Computed values

At the r2SCAN level, In2AuPtCa (P4/nmm) shows a states at the Fermi level of 0.47 per eV per atom.